Calculated properties

py-sc-fermi, on r2SCAN's energies with HSE06's band edges run on CaGeO3 [Cmcm] finished: Fermi level at 300 K, below the conduction-band bottom = 1.55 eV, log10 of the dissolved donor atoms per cm³ = 16.9